Within ωB97X-D3(BJ), the gas-phase abstraction Cu(P(CH3)3)Cp + OH → Cu(P(CH2)(CH3)2)Cp + H2O is found to have a Hirshfeld charge on the Cu in the first product of 0.28 e, a O-H distance (new bond in the second product) of 0.96 Å, a O-H Mayer bond order (new bond in the second product) of 1.00 and a Hirshfeld charge on the O in the second product of -0.33 e.